| formula | space group | system | method | wire-grid extinction ratio at 348 nm [dB] | wire-grid transmittance at 348 nm [%] |
|---|---|---|---|---|---|
| delafossite CuAlO2 | R-3m | gap: own, wavelength: 348, period: 100, width: 30, height: 150 | Meep, on r²SCAN | 15.9 | 71 |